Compound & Space group & Case & Functional & Result \\
\hline
AlNbO$_{4}$ & Cmmm & ε_[100] = +1.5%, uniaxial & SCAN & energy relative to the unstrained structure 3.931 meV/atom; uniaxial stress (+ tensile, − compressive) 8.783 GPa \\
Ca$_{2}$LaTaO$_{6}$ & R-3 & -0.8% equibiaxial strain in (0001) & r2SCAN+rVV10 & energy relative to the unstrained structure 1.867 meV/atom; average in-plane normal stress (+ tensile, − compressive) -2.607 GPa \\
Na2Bi2O2SSe & P4mm & -0.75% uniaxial strain along [001] & PBEsol & energy relative to the unstrained structure 0.236 meV/atom; uniaxial stress (+ tensile, − compressive) -0.533 GPa \\
epsilon-Ti$_{2}$N & - & ε_[110] = -0.75%, uniaxial & PET-OMat-S (machine-learned potential) & energy relative to the unstrained structure 0.776 meV/atom; uniaxial stress (+ tensile, − compressive) -2.786 GPa \\
antiperovskite Ti$_{3}$InN & - & -1% equibiaxial strain in (001) & PET-OMat-S (machine-learned potential) & energy relative to the unstrained structure 1.476 meV/atom; average in-plane normal stress (+ tensile, − compressive) -1.570 GPa \\
Sr2MgSb2 & Cmc21 & -0.8% uniaxial strain along [001] & AM05 & energy relative to the unstrained structure 0.170 meV/atom; uniaxial stress (+ tensile, − compressive) -0.177 GPa \\
In4NSbPAs & Cm & -0.75% uniaxial strain along [010] & HISS+SOC & energy relative to the unstrained structure 0.414 meV/atom; uniaxial stress (+ tensile, − compressive) -0.671 GPa \\
Pb$_{6}$CdSe$_{7}$ & I4/mmm & -1% equibiaxial strain in (110) & MACE-MPA-0 (machine-learned potential) & energy relative to the unstrained structure 2.023 meV/atom; average in-plane normal stress (+ tensile, − compressive) -1.136 GPa \\